First-principles data

[optB88-vdW//r2SCAN+rVV10] Ru(0001) (clean surface), dicarbonyl(cyclopentadienyl)cobalt adsorbed on a full inhibitor layer of aniline (bound by aniline → C6H6N* + ½ H2; 1.9 per nm²), 1.57 nm² surface unit cell (remark: not checked against measurements): molecular adsorption energy (negative if bound) = -2.62 eV
[r2SCAN + Boltzmann transport with a constant mean free path] triclinic Ga₅Rh₃ [P-1, #2], r2SCAN-optimized geometry with lattice parameters a < b < c (remark: not checked against measurements): transverse orbital magnetoresistance Δρ/ρ at Bλ = 100 T nm (averaged over three axes) = 2.4 %, transverse orbital magnetoresistance Δρ/ρ at Bλ = 1000 T nm (averaged over three axes) = 73 %, orbital LMR at B × MFP = 100 T nm (mean of three axes) = 0.87 %, orbital LMR at B × MFP = 1000 T nm (mean of three axes) = 18 %
[HSE06 ΔSCF on r2SCAN+rVV10 geometries] silicon (100) surface in the 2×1 reconstruction with one fluorine atom bonded to each dimer atom, surface Si atom (bonded to 3 Si, and to Cl of the adsorbate; 1.5 Å below the adsorbate-free surface's top heavy atom) beside reacted ZrCl4 (split into Cl3FZr (with F from the slab, on F) and Cl (on Si)), 0.85 nm⁻² coverage (remark: its lab check passed, but had no case like this; other products may be lower): binding energy Eb of the silicon 2p3/2 level with respect to the vacuum level of the surface without adsorbates (calibrated to one measured line) = 106.55 eV, XPS chemical shift of Si 2p3/2 from the substrate component = 0.83 eV
[PBEsol (partly with r2SCAN force constants) + T-matrix and Boltzmann transport] monoclinic gallium oxide, gallium-site magnesium (MgGa), octahedrally coordinated Ga site, q = -1, defect density 1e20 cm⁻³, without phonon-carrier scattering (remark: the same calculation in r2SCAN missed its lab check on dopants that give free carriers; the defect's scattering is probably a little low; the longest shear waves are probably too slow): average inverse relaxation time for phonon-defect scattering at 1 THz = 0.067 ns⁻¹
[harmonic transition-state theory on optB88-vdW//rev-vdW-DF2] H atom transfer from adsorbed CHCHCHCH to the Si-terminated C54-TiSi₂(111) surface, leaving CHCHCHC* (remark: the same calculation in rev-vdW-DF2 missed its lab check on barriers; the surface itself rearranges): common logarithm of the rate constant of the back reaction in s⁻¹ per site, at 300 °C and unit coverages = 4.7
[r2SCAN+rVV10] isolated TiO₂(112) slab of 6 cation layers cleaved from bulk anatase (I41/amd), each face with 1 extra O in peroxide form per 29 Å² surface cell (remark: not checked against measurements): CN_eff (cation layer 1 from the surface, two-face average) = 5.1, CN_eff (cation layer 2 from the surface, two-face average) = 5.9, CN_eff (cation layer 3 from the surface, two-face average) = 5.9
[ωB97X-D3(BJ)] transition state of the gas-phase silylation Co(tmeda)Cl2 + Si2H6 → Co(tmeda)(SiH3)Cl + SiH3Cl, quartet path; tmeda: tetramethylethylenediamine: Si-Cl distance (forming bond) = 2.25 Å, Mayer bond order between the bond-forming Si and Cl atoms = 0.75
[scalar-relativistic r2SCAN] an isolated pair of neutral Ba and Hf atoms, lowest electronic state found, the interaction energy over the bare nuclei's repulsion (remark: not checked against measurements; lacks spin-orbit coupling, which matters here): Coulomb screening function at an internuclear distance of 1.1 Å = 0.00378, Coulomb screening function at an internuclear distance of 1.2 Å = 0.00274, Coulomb screening function at an internuclear distance of 1.3 Å = 0.00200, Coulomb screening function at an internuclear distance of 1.4 Å = 0.00144, Coulomb screening function at an internuclear distance of 1.5 Å = 0.00103, Coulomb screening function at an internuclear distance of 1.6 Å = 0.000738
[r²SCAN] cubic Laves phase Mo₂Zr, relaxed using the r2SCAN functional: ballistic-limit conductance per cross-sectional area, current crossing the (001) plane = 0.621 ×10¹⁵ S/m², ballistic-limit conductance per cross-sectional area, current crossing the (110) plane = 0.627 ×10¹⁵ S/m², ballistic-limit conductance per cross-sectional area, current crossing the (111) plane = 0.610 ×10¹⁵ S/m²
[r2SCAN+rVV10] Cu₂O(100) with a bridging OH density of 5.6 nm⁻², as a model of the native oxide on Cu, inhibitor layer of aniline (bound by aniline + OH* → C6H6N* + H2O), lateral cell area 1.43 nm², 0.7 molecules per square nanometre: mean N–Cu bond distance between adsorbate and surface = 1.89 Å, mean charge of a molecule's largest adsorbed fragment from Bader analysis = -0.51 e, dipole moment change per cell with respect to the uninhibited surface (positive end outward = positive) = 0.05 e Å
[ωB97M-V/SMD//B3LYP-D4 with no outer waters and a literature proton hydration energy] the aqueous half-reaction [Cu(C2H3O2)2(H2O)3] + e⁻ ⇌ [Cu(C2H3O2)2]⁻ + 3 H2O, ligand, in any protonation state: acetate (remark: this method missed its lab check; the method's mean absolute error on like measurements is 0.49 V): standard potential E° vs. SHE = 0.45 V
[r2SCAN+rVV10] otherwise H-covered Ge(110), loss peak (mostly the Ge-H stretch of GeH bonded to three Ge) in the infrared difference spectrum (after less before, reacting groups only, field normal to the surface, 20 cm-1 line width) of the step SiH3CH3(g) → SiH2CH3* + H* (at two bonded surface atoms (bare Ge and bare Ge)), 1.4 nm² cell (remark: not checked against measurements; this method's intensities are noisy on Si and Ge, and weak ones by twofold or more; the product may have lower forms): magnitude of the negative IR difference peak per cell, as the intensity of one line of equal height = 8.3 km/mol
[rev-vdW-DF2] reaction Ir(acac)(CO)* → Ir(acac)* + CO* on Ir(111), acac: acetylacetonate: transition-state Ir–C bond length for the bond being broken = 2.63 Å, modulus of the imaginary harmonic frequency of the transition structure on a rigid slab = 77 cm⁻¹, transition-state net Bader charge of the adsorbate = 0.04 e, zero-point vibrational energy correction to the forward reaction barrier = -0.03 eV
[r²SCAN] B-decorated Σ13(510)/[001] STGB in bcc-Mo, solute coverage 1.32 atoms/nm² (remark: this method missed its lab check): E_seg at the most stable site (reference: most stable site in bulk Mo, negative = bound) = -3.96 eV
[ωB97M-V//r2SCAN+rVV10] amorphous SiO₂ surface with an OH density of 4.1 nm⁻², full inhibitor layer of hexamethyldisilazane (bound by SiMe3(NHSiMe3) + H* → SiC3H9* + SiC3H11N), lateral cell area 1.45 nm², 2.8 molecules per square nanometre (remark: r2SCAN+rVV10 missed its lab check on layers' densities and losses; one patch of a glass that a learned potential made; the slab has a lower form): average energy change of the reaction per molecule = -0.74 eV, reaction energy of putting back the most weakly held molecule = -0.53 eV
[r2SCAN+rVV10] HN(CH3)2 on clean Cu(111), molecular adsorption, coverage 1.14 nm⁻²: total Bader charge summed over the adsorbate atoms, net of nuclear charge = 0.07 e, change in work function on adsorption (ΔΦ) = -1.16 eV
[harmonic transition-state theory on rev-vdW-DF2] the reaction MoOBr4* → MoBr4* + O* on Si-terminated tetragonal MoSi2(112) (remark: this method missed its lab check on barriers; a lower path, on which other bonds change too, may exist; only an estimate, as no saddle converged): common logarithm of the rate constant of the back reaction in s⁻¹ per site, at 300 °C and unit coverages = 7.2, log10 of the fraction of gas-phase collisions with the surface that lead to reaction at 300 °C = 0.0
[RPA@PBEsol//r2SCAN+rVV10] w-ZnO(10-10) (wurtzite) following HCl adsorption on the clean surface to θ = 0.7 nm⁻², reaction HCl(g) → HCl(surface, split or whole), surface unit cell of 1.34 nm² (remark: not checked against measurements): mean ΔE_rxn from zero up to this coverage = -2.01 eV
[r2SCAN+rVV10//rev-vdW-DF2] dissociation of adsorbed Al(CH₃CH(CH₂)CH₃)F₂ into adsorbed Al(CH₃CH(CH₂)CH₃)F and F on Al/Ir-terminated IrAl(110) (remark: this method puts whole depositions too far uphill): reaction energy at infinite separation of the adsorbed species = 0.83 eV
[HSE06 ΔSCF on r2SCAN geometries] InGaZnO₄ in a low-density amorphous state at 4.75 g/cm³, O atom (neighbours Ga at 1.86 Å (which has 4 O), Ga at 1.86 Å (3 O), In at 2.11 Å (5 O); 2.97 Å from the defect) at interstitial H (charge -1; as H on metal; nearest metals Ga at 1.5 Å and In at 3.3 Å) (remark: not checked against measurements; a learned potential made the glass; usually not the lowest form at this charge; without the cell's charged background, about 0.2 eV higher per unit of positive charge): O 1s chemical shift in binding energy, referenced to the average of all O sites in the defect-free film = 0.16 eV
[ωB97M-V//r2SCAN+rVV10] MgF2(110), reaction Mg* + 2 F* + 2 Sn(acac)2(g) → Mg vacancy + Mg(acac)2(g) + 2 SnF(acac)(g) at a top Mg atom (originally bonded to 5 F), 1.58 nm² cell (remark: r2SCAN+rVV10 missed its lab check on which materials etch): total reaction energy per atom removed = 4.02 eV
[scalar-relativistic MP2] single gas-phase pair of neutral Cl and Cd atoms, lowest electronic state found, relative to the separated-atom limit (remark: not checked against measurements; the basis may hold a barely bound electron too tightly): interaction energy at a separation of 0.45 Å = 2001.1 eV
[r2SCAN+rVV10] single Zn atom on suspended graphene with one C vacancy and N substituted at all 3 rim sites (remark: not checked against measurements; leaving the opening costs more): through-sheet diffusion barrier from where the atom lands = 1.19 eV
[B2GP-PLYP-D3(BJ)//ωB97X-D3(BJ)] gas-phase dissociation TiCp(NH2) → TiCp + NH2 (remark: not checked against measurements; a ground state's spin is unsure): 0 K bond dissociation energy = 4.25 eV
[B2GP-PLYP-D3(BJ)//ωB97X-D3(BJ)] splitting of a free SbCl₃(PH₃) molecule into neutral SbCl₂(PH₃) and Cl fragments (remark: not checked against measurements): 0 K bond dissociation energy = 3.35 eV
[r²SCAN] alpha-silicon nitride, silicon-site platinum (PtSi), Wyckoff 6c, CN = 4 (N), d_avg = 1.74 Å: nearest-neighbour Pt–N distance, charge state +2 = 1.85 Å, platinum displacement from the lattice site in the +2 charge state = 0.31 Å, nearest-neighbour Pt–N distance, charge state +1 = 1.87 Å, platinum displacement from the lattice site in the +1 charge state = 0.34 Å, nearest-neighbour Pt–N distance, charge state -1 = 2.01 Å, platinum displacement from the lattice site in the -1 charge state = 0.39 Å
[r²SCAN] sinoite (disilicon dinitride oxide), antisite oxygen on the nitrogen sublattice (ON), charge -1, atom: Si with 1 O at 1.65 Å, 2 N at 1.75 to 1.80 Å and 1 Si at 2.49 Å, 1.6 Å from the defect (remark: the vacancy's electrons may be shared out unevenly): ground-state Bader charge of Si = 2.02 e, change in Si Bader charge relative to the perfect crystal = -1.11 e
[PBE0-D3(BJ)//ωB97X-D3(BJ)] gas-phase dissociation WMe3 → WMe2 + CH3 (remark: not checked against measurements): 0 K bond dissociation energy = 2.95 eV
[scalar-relativistic r2SCAN] single gas-phase pair of neutral Rh and Hf atoms, spin treatment: unrestricted, state: lowest found: 2M_S at R = 1.6 Å = 1, 2M_S at R = 1.8 Å = 1, 2M_S at R = 2 Å = 1
[r2SCAN+rVV10] polar orthorhombic (Pca21) HfO2 with Al on 6.25% of the cation sites and Ta on 6.25% of the cation sites, stress-free, one quasi-random Hf28Al2Ta2O64 cell: ECN(Al) = 5.6, mean bond length of aluminum atoms = 1.964 Å, ECN(Hf) = 6.7, mean bond length of hafnium atoms = 2.124 Å, ECN(Ta) = 6.5, mean bond length of tantalum atoms = 2.035 Å
[rev-vdW-DF2] the reaction W(CH3)F5* + H* → WF5* + CH4* on W(110) (remark: this method puts whole depositions too far uphill): reaction energy at infinite separation of the adsorbed species = -0.72 eV
[RPBE ΔSCF on r2SCAN+rVV10 geometries] bare Rh(111) slab, Cl atom (bonded to B, and to Rh of the surface; one of 3 alike) of intact adsorbed BCl3, 1.01 nm⁻² coverage (remark: its lab check passed, but had no case like this; at best metastable, as a reacted form is lower): Cl 2p3/2 XPS peak position on a Fermi-referenced binding-energy scale calibrated with one measured line = 199.07 eV